Simulation summary

| formula | symmetry | theory | result |
|---|---|---|---|
| CaZnTeO5 | C2/c | M06-SX | computed band-gap energy 4.38 eV |
| Ga3AlAs2Sb2 | Cmm2 | DFT (PBEsol) | shear modulus (VRH average) 34.80 GPa; polycrystalline Young's modulus (Hill) 87.33 GPa; VRH Poisson's ratio 0.255; Vickers hardness (empirical model) 5.255 GPa; longitudinal sound velocity vl (polycrystalline) 4.554 km/s; aggregate shear-wave velocity VS 2.613 km/s |